DFT results

Compound, System, Functional, Remark, +2/0 transition energy above the valence-band top of single-layer WSe2 [eV]
"O vacancy near the interface between amorphous Al2O3 and monolayer WSe2, Al2O3 on top", "in the amorphous Al2O3, 1.7 Å away from interface 1", HISS, one site in one model; a lower structure may be missing; the same calculation in HSE06 missed its lab check, 0.23